the W-Al compound W2Al3 in I4/mmm (in the unit cell of Ru2Al3) was studied in DFT (PBEsol), where its resistivity times mean free path, ρλ (along c) equals 10.57 10⁻¹⁶ Ω m². Within DFT (PBEsol), ZrHfBSi in P4/mmm (in the unit cell of HfZrCSi) is found to have a resistivity times mean free path, ρλ (along c) of 11.20 10⁻¹⁶ Ω m².